[PBEsol ΔSCF on r2SCAN+rVV10 geometries] pristine bixbyite-type In₂O₃(111), Cl atom (in Cl4Ta; bonded to Ta, and to In of the surface; Cl-Ta 2.85 Å, Cl-surface In 2.52 Å) of reacted TaCl5 (split into Cl4Ta (on In and O) and Cl (on In)), at a coverage of 0.56/nm² (remark: its lab check passed, but had no case like this; other products may be lower): Cl 2p3/2 core ionization energy (relative to the vacuum level of the surface with no adsorbate, calibrated using one experimental peak) = 203.45 eV